Calculated properties

bare Si(100), with buckled dimers (p(2×2)), C atom (bonded to 2 H, O and C) of intact adsorbed EtOH, coverage 0.85 per nm² by HSE06 ΔSCF on r2SCAN+rVV10 geometries (remark: not checked against measurements; less sure, as electrons probably drifted into a level that the hole pulls down) -> core-level C 1s binding-energy shift (relative to C bonded to 2 H, O and C in gaseous EtOH) 0.02 eV
bare Ru(0001), C atom (bonded to N and 2 C) of intact adsorbed aniline, coverage 0.99 per nm² by RPBE ΔSCF on r2SCAN+rVV10 geometries (remark: not checked against measurements) -> core-level C 1s binding-energy shift (relative to C bonded to N and 2 C in gaseous aniline, after adding the adsorbate-free surface's work function) -0.49 eV